Within r²SCAN, Ta2SrSb2O9 (Fmm2, orthorhombic) is found to have a shear modulus of 66 GPa and a Young's modulus of 161 GPa.
Pd2Rh3 (R-3m, rhombohedral) was studied in r²SCAN+rVV10, where its shear modulus equals 105 GPa and its Young's modulus equals 276 GPa.
AlCo6Mn5 (P-3m1, trigonal) was studied in r²SCAN, where its shear modulus equals 126 GPa and its Young's modulus equals 314 GPa.
Within r²SCAN+U+rVV10, W2MgO6 (Pmn2_1, orthorhombic) is found to have a shear modulus of 83 GPa and a Young's modulus of 209 GPa.
Within r²SCAN+rVV10, InSb2Se4 (R-3m, rhombohedral) is found to have a shear modulus of 11 GPa and a Young's modulus of 31 GPa.
Within r²SCAN, KCuPdSe5 (P21/m) is found to have a shear modulus of 14 GPa and a Young's modulus of 36 GPa.
Within r²SCAN, Zr15N16 (P-1, triclinic) is found to have a shear modulus of 156 GPa and a Young's modulus of 387 GPa.
Within r²SCAN, Be2Ge2As3P (C2, monoclinic) is found to have a shear modulus of 61 GPa and a Young's modulus of 147 GPa.
CdSiP2 chalcopyrite was studied in r²SCAN, where its shear modulus equals 43 GPa and its Young's modulus equals 109 GPa.
Sn13O10F6 (C2/c) was studied in r²SCAN, where its shear modulus equals 8 GPa and its Young's modulus equals 21 GPa.
Within r²SCAN, Bi3O4Cl (C2/c, monoclinic) is found to have a shear modulus of 22 GPa and a Young's modulus of 57 GPa.
Within r²SCAN, Li2Nb4O11 (C2/c) is found to have a shear modulus of 52 GPa and a Young's modulus of 141 GPa.